Computed values

[PBEsol ΔSCF on r2SCAN+rVV10 geometries] OH-terminated amorphous SiO2 (4.1 OH nm⁻²), I atom (in I2Ti; bonded to Ti; one of 2 alike) of the adsorbed product of the step O-H* + O-TiI3* → (O)2TiI2* + HI (earlier: TiI4 binds at O-H and loses I as HI), surface coverage 0.69 nm⁻² (remark: not checked against measurements; one small patch, and a learned potential made the glass; the surface is metastable, as it has a lower form; the product may have lower forms): core-level I 3d5/2 binding-energy shift (relative to I bonded to Ti in gaseous titanium tetraiodide) = -0.58 eV